Calculated properties

MgPbZn₂Se₂S₂ (Cm)
functional: r2SCAN meta-GGA
electron band mass: 0.27 m_e

Co4Ru5 (I4/mmm)
functional: SevenNet-0 (machine-learned potential)
remark: without LO-TO splitting
highest-frequency Γ mode without LO–TO splitting: 232 cm-1

C10H4Br2N4S4 (P21/c), at 1 GPa
functional: rVV10
hole effective mass (harmonic mean over directions): 1.103 m_e

CrFePt₆ (P4/mmm), -1.6% biaxial strain in the (110) plane
functional: v2-sregTM
theoretical Eg: 0.00 eV